Cu<sub>2</sub>NiCo (space group P4/mmm, tetragonal)
functional: DFT (PBEsol)
K<sub>0</sub>: 194 GPa

MoNi<sub>3</sub> (space group Pmmm, orthorhombic)
functional: MACE-MPA-0 (machine-learned potential)
K<sub>0</sub>: 209 GPa